Crystal  Space group  Functional  Remark  Result
Fe2GeO5  Pnnm  HSE06  -  theoretical least direct gap 3.67 eV; density 4.41 g/cm³; energy above competing phases 36 meV/atom
Ba2NiSeO6  P63mc  r2SCAN+U  -  theoretical least direct gap 2.36 eV
perovskite NdRhO3  Pnma  HSE06  4f levels left out  theoretical least direct gap 2.27 eV; theoretical band gap with spin-orbit coupling 2.25 eV
F6HfNa2  #162  HSE06  -  theoretical least direct gap 9.74 eV